Calculated properties

F at the bcc W Σ13 (510)[001] symmetric tilt boundary, substituting on the most compressed W site, one solute atom per 0.77 nm² by DFT-r2SCAN (remark: this method missed its lab check; the solute relaxes over 1 Å off that site) → ΔE_seg (bulk W substitutional reference, negative = exothermic segregation) -1.60 eV